Computed values

[CCSD(T)//ωB97X-D3(BJ)] removal of one hydrogen atom from an isolated SbHBr2 molecule to leave SbBr2 (remark: not checked against measurements): bond dissociation energy at 0 K = 2.58 eV
[r2SCAN+rVV10] single-atom Sn on a suspended graphene sheet with a 4N-substituted divacancy rim, as-landed position, N_sheet = 70 with PBC: work function (on the atom's side) = 4.17 eV
[RPBE ΔSCF on r2SCAN+rVV10 geometries] bare CoSi2(111), ending in a Si-Co-Si trilayer, surface Co atom (bonded to 7 Si, and to N of the adsorbate; 0.5 Å below the adsorbate-free surface's top heavy atom) beside intact adsorbed NH2, coverage 0.91 per nm² (remark: its lab check passed, but had no case like this; its calibration, in a metal, may not carry over): core-level Co 2p3/2 binding energy (from the Fermi level, calibrated to one measured line) = 778.40 eV
[HSE06 hybrid DFT] alpha-gallium nitride, substitutional germanium on the nitrogen site (GeN), net magnetization 3 μB (q = +2), 2 μB (q = +1), metastable geometry for q = +1 (remark: such energies were too low in their lab check): vertical emission energy if radiative (electron capture at charge +2) = 1.77 eV, vertical photoionization energy (electron release from charge +1) = 2.87 eV, vertical emission energy if radiative (hole capture at charge +1) = 0.34 eV, vertical photoionization energy (hole release from charge +2) = 1.44 eV
[HSE06 hybrid DFT] baddeleyite-type hafnium oxide, interstitial hafnium (Hf_i), charge +1, spin 1/2, about C1 symmetry, nucleus: Hf with 7 O at 2.11 to 2.26 Å and 1 Hf at 2.72 Å, 2.72 Å from the atom with the most spin: net spin on the atom (in its Voronoi cell) = 0.264 electrons, net s spin on the atom (in its PAW sphere) = 0.004 electrons, net p spin on the atom (in its PAW sphere) = 0.007 electrons, net d spin on the atom (in its PAW sphere) = 0.205 electrons
[HSE06 on r2SCAN geometries] In-Ga-O in the amorphous phase (In:Ga at. ratio 1:5), Ga atom (neighbours O at 1.86, 1.89, 1.98 and 2.03 Å; H at 1.69 Å; nearest metal Ga at 2.96 Å; 1.69 Å from the defect) at an O vacancy holding one H (charge +1; as H on metal; the missing O was bonded to 1 In and 3 Ga; nearest metals Ga at 2.0 Å, In at 2.3 Å, Ga at 2.4 Å, Ga at 2.9 Å and In at 3.6 Å) (remark: such values missed their lab check; a learned potential made the glass): quadrupole coupling C_Q of ⁷¹Ga = -10.1 MHz, field-gradient asymmetry η = 0.47
[r2SCAN meta-GGA] β-silicon nitride, defect pair of hydrogen at an interstitial site and substitutional carbon on the silicon site (H_i–C_Si), N↑ − N↓ equivalent to 0 μB at q = +1 and 1 μB at q = 0 (remark: one charge is never the lowest (negative U)): mass-weighted displacement ΔQ between the charge states (+1/0) = 1.40 amu^½ Å, largest displacement of an atom between the charge states (+1/0) = 0.84 Å
[PBEsol + Boltzmann transport with a constant mean free path] ScNi2 [Fd-3m], r2SCAN structure (remark: not checked against measurements): transverse orbital magnetoresistance Δρ/ρ (averaged over three axes, with field times mean free path at 100 T nm) = 1.6 %, transverse orbital magnetoresistance Δρ/ρ (averaged over three axes, with field times mean free path at 1000 T nm) = 54 %, longitudinal orbital magnetoresistance Δρ/ρ (averaged over three axes, with field times mean free path at 100 T nm) = 0.91 %, longitudinal orbital magnetoresistance Δρ/ρ (averaged over three axes, with field times mean free path at 1000 T nm) = 18 %